[DFT (PBEsol)] LiCu2Si (Fm-3m), (110) surface, 6.0 Å film: WF = 4.3 eV
[DFT-LDA] trigonal TlAlMo2O8 (P-3m1), (10-10) slab, 4.8 Å thin film: WF = 4.9 eV
[DFT-LDA] CoTeBr (Pmmn), sheet, 2 layers: WF = 5.9 eV
[DFT (r2SCAN)] ScAu8Ag2, (100) slab, ~14 Å thick, indexed on the ordered crystal's axes: WF = 4.3 eV
[BLYP] tetragonal La2IrPd (P4/mmm), (1 1 0) slab, 7.6 Å thin film: WF = 2.0 eV
[hybrid DFT (HSE06)] rhombohedral Ti2Ru4PtAl3 (R3m), (11-20) slab, 6.4 Å thin film: WF = 4.6 eV
[HISS] URuB4 (Cmmm), (010) surface, 4.7 Å film: WF = 3.9 eV
[HSE12s] Na6CdGe2 (C2/m), (010) surface, 5.2 Å film: WF = 2.4 eV
[DFT-LDA] tetragonal Zr4TiIn3 (I4/mmm), (1 0 0) slab, 10.8 Å thin film: WF = 4.1 eV
[OFR2] cubic IrRhZnAl (F-43m), (1 1 0) slab, 6.3 Å thin film: WF = 4.8 eV
[MS-PBEl] monoclinic Zr2VN2 (C2/m), (0 0 1) slab, 11.0 Å thin film: WF = 3.5 eV
[HSE12s] RuCoNiAl, (100) slab, around 7 angstroms thick, outermost aluminum swapped out for platinum (remark: doubtful): WF = 4.5 eV